Simulation summary

Calculations on a neutral Si-on-C antisite defect (Si<sub>C</sub>) (site 2 of 7) in GeSi<sub>7</sub>C<sub>7</sub>Sn (Cm, monoclinic) (48-atom cell, from the pure elements) with r²SCAN yield a formation enthalpy of 3.16 eV.